Calculated properties

detailed balance with unit sticking on optB88-vdW//rev-vdW-DF2 run on CH₃OH on Co/Si-terminated CoSi₂(110) (remark: the same calculation in rev-vdW-DF2 missed its lab check on binding energies) finished: log₁₀ of the desorption rate coefficient in s⁻¹ at 200 °C = 9.3, log₁₀ of the desorption rate coefficient in s⁻¹ at 300 °C = 10.4, log₁₀ of the desorption rate coefficient in s⁻¹ at 400 °C = 11.2
detailed balance with unit sticking on r2SCAN+rVV10//rev-vdW-DF2 run on SiCl3F adsorbed on Ni/Si-terminated NiSi(111) (remark: the same calculation in rev-vdW-DF2 missed its lab check on binding energies) finished: log₁₀ of the desorption rate coefficient in s⁻¹ at 200 °C = 12.3, log₁₀ of the desorption rate coefficient in s⁻¹ at 300 °C = 12.8, log₁₀ of the desorption rate coefficient in s⁻¹ at 400 °C = 13.2
detailed balance with unit sticking on rev-vdW-DF2 run on SiI₃N(CH₃)₂ adsorbed on Si-terminated t-MoSi₂(112) (remark: this method missed its lab check on binding energies) finished: log₁₀ of the desorption rate coefficient in s⁻¹ at 200 °C = 7.4, log₁₀ of the desorption rate coefficient in s⁻¹ at 300 °C = 9.4, log₁₀ of the desorption rate coefficient in s⁻¹ at 400 °C = 10.8
detailed balance with unit sticking on optB88-vdW//rev-vdW-DF2 run on N2H4 adsorbed on Mo(321) (remark: the same calculation in rev-vdW-DF2 missed its lab check on binding energies) finished: log₁₀ of the desorption rate coefficient in s⁻¹ at 200 °C = -2.1, log₁₀ of the desorption rate coefficient in s⁻¹ at 300 °C = 1.1, log₁₀ of the desorption rate coefficient in s⁻¹ at 400 °C = 3.4
detailed balance with unit sticking on optB88-vdW//rev-vdW-DF2 run on AlHBr2 adsorbed on Al/Sc-terminated Al3Sc(111) (remark: the same calculation in rev-vdW-DF2 missed its lab check on binding energies; some starts fell apart, so it may be short-lived) finished: log₁₀ of the desorption rate coefficient in s⁻¹ at 200 °C = -3.4, log₁₀ of the desorption rate coefficient in s⁻¹ at 300 °C = 0.0, log₁₀ of the desorption rate coefficient in s⁻¹ at 400 °C = 2.4
detailed balance with unit sticking on optB88-vdW//rev-vdW-DF2 run on Al(CH₃)₃ adsorbed on the Al-terminated θ-CuAl₂(001) surface (remark: the same calculation in rev-vdW-DF2 missed its lab check on binding energies) finished: log₁₀ of the desorption rate coefficient in s⁻¹ at 200 °C = 6.9, log₁₀ of the desorption rate coefficient in s⁻¹ at 300 °C = 8.7, log₁₀ of the desorption rate coefficient in s⁻¹ at 400 °C = 9.9
detailed balance with unit sticking on RPBE//rev-vdW-DF2 run on CH₂CO/W(110) adsorption system (remark: the same calculation in rev-vdW-DF2 missed its lab check on binding energies) finished: log₁₀ of the desorption rate coefficient in s⁻¹ at 200 °C = -2.8, log₁₀ of the desorption rate coefficient in s⁻¹ at 300 °C = 0.8, log₁₀ of the desorption rate coefficient in s⁻¹ at 400 °C = 3.3
detailed balance with unit sticking on rev-vdW-DF2 run on C₂H₆* on TiSi₂(131) (C54 phase, Si/Ti termination, cell with a < b < c) (remark: this method missed its lab check on binding energies) finished: log₁₀ of the desorption rate coefficient in s⁻¹ at 200 °C = 9.2, log₁₀ of the desorption rate coefficient in s⁻¹ at 300 °C = 10.1, log₁₀ of the desorption rate coefficient in s⁻¹ at 400 °C = 10.8
detailed balance with unit sticking on r2SCAN+rVV10//rev-vdW-DF2 run on CH₃CH(CH₃)OH adsorbate on Al-terminated γ-TiAl (110) (remark: the same calculation in rev-vdW-DF2 missed its lab check on binding energies; the slab's lower magnetic state isn't used) finished: log₁₀ of the desorption rate coefficient in s⁻¹ at 200 °C = 7.3, log₁₀ of the desorption rate coefficient in s⁻¹ at 300 °C = 8.8, log₁₀ of the desorption rate coefficient in s⁻¹ at 400 °C = 9.9
detailed balance with unit sticking on rev-vdW-DF2 run on CH₃CHO/IrSi(011), Si-terminated, axes b < a < c (remark: this method missed its lab check on binding energies) finished: log₁₀ of the desorption rate coefficient in s⁻¹ at 200 °C = 1.3, log₁₀ of the desorption rate coefficient in s⁻¹ at 300 °C = 4.2, log₁₀ of the desorption rate coefficient in s⁻¹ at 400 °C = 6.3
detailed balance with unit sticking on r2SCAN+rVV10//rev-vdW-DF2 run on MoH2Cp2 adsorbed on Si-terminated Mo5Si3(110) (remark: the same calculation in rev-vdW-DF2 missed its lab check on binding energies) finished: log₁₀ of the desorption rate coefficient in s⁻¹ at 200 °C = 0.3, log₁₀ of the desorption rate coefficient in s⁻¹ at 300 °C = 3.3, log₁₀ of the desorption rate coefficient in s⁻¹ at 400 °C = 5.4
detailed balance with unit sticking on rev-vdW-DF2 run on HCHO/Co(0001) adsorption system (remark: this method missed its lab check on binding energies) finished: log₁₀ of the desorption rate coefficient in s⁻¹ at 200 °C = 5.7, log₁₀ of the desorption rate coefficient in s⁻¹ at 300 °C = 7.7, log₁₀ of the desorption rate coefficient in s⁻¹ at 400 °C = 9.0
detailed balance with unit sticking on RPBE//rev-vdW-DF2 run on dmbd adsorbed on Ru(0001), dmbd: 2,3-dimethylbutadiene (remark: the same calculation in rev-vdW-DF2 missed its lab check on binding energies) finished: log₁₀ of the desorption rate coefficient in s⁻¹ at 200 °C = 10.8, log₁₀ of the desorption rate coefficient in s⁻¹ at 300 °C = 12.2, log₁₀ of the desorption rate coefficient in s⁻¹ at 400 °C = 13.1
detailed balance with unit sticking on r2SCAN+rVV10//rev-vdW-DF2 run on Al(CH₃)₂F/Rh(111) adsorption system (remark: the same calculation in rev-vdW-DF2 missed its lab check on binding energies; some starts fell apart, so it may be short-lived; the slab's lower magnetic state isn't used) finished: log₁₀ of the desorption rate coefficient in s⁻¹ at 200 °C = -7.6, log₁₀ of the desorption rate coefficient in s⁻¹ at 300 °C = -3.3, log₁₀ of the desorption rate coefficient in s⁻¹ at 400 °C = -0.2
detailed balance with unit sticking on optB88-vdW//rev-vdW-DF2 run on NH₃ on Al-terminated Al₃Ta(110) (remark: the same calculation in rev-vdW-DF2 missed its lab check on binding energies) finished: log₁₀ of the desorption rate coefficient in s⁻¹ at 200 °C = 6.7, log₁₀ of the desorption rate coefficient in s⁻¹ at 300 °C = 8.1, log₁₀ of the desorption rate coefficient in s⁻¹ at 400 °C = 9.0
detailed balance with unit sticking on r2SCAN+rVV10//rev-vdW-DF2 run on SiCl₃CH₂CHCH₂/PtSi(011), Si-terminated, axes b < a < c (remark: the same calculation in rev-vdW-DF2 missed its lab check on binding energies) finished: log₁₀ of the desorption rate coefficient in s⁻¹ at 200 °C = -2.5, log₁₀ of the desorption rate coefficient in s⁻¹ at 300 °C = 1.3, log₁₀ of the desorption rate coefficient in s⁻¹ at 400 °C = 3.9
detailed balance with unit sticking on r2SCAN+rVV10//rev-vdW-DF2 run on CH2CO adsorbed on Pt(111) (remark: the same calculation in rev-vdW-DF2 missed its lab check on binding energies) finished: log₁₀ of the desorption rate coefficient in s⁻¹ at 200 °C = -4.3, log₁₀ of the desorption rate coefficient in s⁻¹ at 300 °C = -0.6, log₁₀ of the desorption rate coefficient in s⁻¹ at 400 °C = 2.0
detailed balance with unit sticking on r2SCAN+rVV10//rev-vdW-DF2 run on CH3CH(CH3)NCCH2 adsorbed on Al/Ni-terminated NiAl(110) (remark: the same calculation in rev-vdW-DF2 missed its lab check on binding energies) finished: log₁₀ of the desorption rate coefficient in s⁻¹ at 200 °C = -2.8, log₁₀ of the desorption rate coefficient in s⁻¹ at 300 °C = 1.0, log₁₀ of the desorption rate coefficient in s⁻¹ at 400 °C = 3.7
detailed balance with unit sticking on r2SCAN+rVV10//rev-vdW-DF2 run on Al(CH₃)₃ on Al-terminated RuAl(100) (remark: the same calculation in rev-vdW-DF2 missed its lab check on binding energies) finished: log₁₀ of the desorption rate coefficient in s⁻¹ at 200 °C = 1.4, log₁₀ of the desorption rate coefficient in s⁻¹ at 300 °C = 4.4, log₁₀ of the desorption rate coefficient in s⁻¹ at 400 °C = 6.5
detailed balance with unit sticking on r2SCAN+rVV10//rev-vdW-DF2 run on CH3NCH2 adsorbed on Si-terminated Mo3Si(110) (remark: the same calculation in rev-vdW-DF2 missed its lab check on binding energies) finished: log₁₀ of the desorption rate coefficient in s⁻¹ at 200 °C = 0.4, log₁₀ of the desorption rate coefficient in s⁻¹ at 300 °C = 3.5, log₁₀ of the desorption rate coefficient in s⁻¹ at 400 °C = 5.6
detailed balance with unit sticking on rev-vdW-DF2 run on HiPr-amd adsorbed on Al/Co-terminated CoAl(110), HiPr-amd: N,N'-diisopropylacetamidine (remark: this method missed its lab check on binding energies; the program warned about an electronic state) finished: log₁₀ of the desorption rate coefficient in s⁻¹ at 200 °C = 3.5, log₁₀ of the desorption rate coefficient in s⁻¹ at 300 °C = 6.5, log₁₀ of the desorption rate coefficient in s⁻¹ at 400 °C = 8.6
detailed balance with unit sticking on optB88-vdW//rev-vdW-DF2 run on Ni(Me-amd)2 adsorbed on Ni-terminated δ-Ni2Si(100) (axes b < a < c), Me-amd: N,N'-dimethylacetamidinate (remark: the same calculation in rev-vdW-DF2 missed its lab check on binding energies) finished: log₁₀ of the desorption rate coefficient in s⁻¹ at 200 °C = -24.4, log₁₀ of the desorption rate coefficient in s⁻¹ at 300 °C = -16.4, log₁₀ of the desorption rate coefficient in s⁻¹ at 400 °C = -10.8
detailed balance with unit sticking on rev-vdW-DF2 run on SiH₄ on Si-terminated NiSi₂(111) (remark: this method missed its lab check on binding energies) finished: log₁₀ of the desorption rate coefficient in s⁻¹ at 200 °C = 12.0, log₁₀ of the desorption rate coefficient in s⁻¹ at 300 °C = 12.1, log₁₀ of the desorption rate coefficient in s⁻¹ at 400 °C = 12.2
detailed balance with unit sticking on optB88-vdW//rev-vdW-DF2 run on Si(CH₃)₃(OC(CF₃)(CHC(CF₃)(O)))(ads) on Ir(111) (remark: the same calculation in rev-vdW-DF2 missed its lab check on binding energies) finished: log₁₀ of the desorption rate coefficient in s⁻¹ at 200 °C = -1.9, log₁₀ of the desorption rate coefficient in s⁻¹ at 300 °C = 2.1, log₁₀ of the desorption rate coefficient in s⁻¹ at 400 °C = 4.9